First-principles data

r²SCAN+U run on Cu3Fe(PO4)4 [Pm] finished: net magnetic moment μ = 0.0 μB per atom
r²SCAN+rVV10 run on Ba2CeInS5 [Cmc2_1, orthorhombic] finished: net magnetic moment μ = 0.0 μB per atom